First-principles data

We ran PBEsol on AlLiMoOs [#216] (remark: without LO-TO splitting) and found that its top optical phonon is 476 cm-1. We ran PBEsol on NiRu2 [#63] (remark: without LO-TO splitting) and found that its top optical phonon is 274 cm-1. When Y6Bi5Te [C2/m] is calculated with SevenNet-0 (machine-learned potential) (remark: without LO-TO splitting), the top optical phonon is 129 cm-1. We ran MACE-MPA-0 (machine-learned potential) on Ti2Cr2CN3 [R-3m] (remark: without LO-TO splitting) and found that its top optical phonon is 641 cm-1. When Ba3Cu2O5 [#71] is calculated with PBEsol (remark: without LO-TO splitting), the top optical phonon is 481 cm-1. We ran LDA on Co2NiTe6 [#162] (remark: without LO-TO splitting) and found that its top optical phonon is 250 cm-1. We ran EAM (force field) on AlCu5Pt6 [#65] (remark: doubtful: it relaxed to a cell whose proportions differ from the given one's by over 8%; without LO-TO splitting) and found that its top optical phonon is 298 cm-1. When SbSc5Se4 [#71] is calculated with MACE-MPA-0 (machine-learned potential) (remark: without LO-TO splitting), the top optical phonon is 267 cm-1. We ran PBEsol on In4Mg5Pd4 [#87] (remark: without LO-TO splitting) and found that its top optical phonon is 265 cm-1. We ran EAM (force field) on TaW3 [#71] (remark: without LO-TO splitting) and found that its top optical phonon is 219 cm-1. When GaLa4Zn3 [#166] is calculated with PBEsol (remark: without LO-TO splitting), the top optical phonon is 129 cm-1. When Au3Pd4Sn [#139] is calculated with PBEsol (remark: without LO-TO splitting), the top optical phonon is 194 cm-1. We ran PBEsol on Ir2RuW3 [#123] (remark: without LO-TO splitting) and found that its top optical phonon is 227 cm-1. We ran PBEsol on Au3Sn4 [C2/m] (remark: without LO-TO splitting) and found that its top optical phonon is 146 cm-1. We ran PBEsol on AgCu2Mg [#119] (remark: without LO-TO splitting) and found that its top optical phonon is 287 cm-1. We ran PBEsol on Br4Cl2TiTl2 [#12] (remark: without LO-TO splitting) and found that its top optical phonon is 347 cm-1.